Calculated properties

BiNbO4 (space group P-1), (011) surface, ending in O over O and O | r²SCAN | outer atoms move out from slab middle (O) 0.33 Å
monoclinic Zr$_8$CN$_2$ (space group C2/m) | r²SCAN | volume 18.0 Å³/atom
delta-Ni$_3$Sb, (100) slab, terminated by Ni$_3$Sb over Ni$_3$Sb | r²SCAN | surface energy 1.30 J/m2
FeSi-type SnRh, (111) slab, terminated by half a layer of Sn over Rh and, on the other side, terminated by half a layer of Sn over 3 Rh | r²SCAN | mean surface energy 1.35 J/m² | mean tensile surface stress averaged over directions 1.3 N/m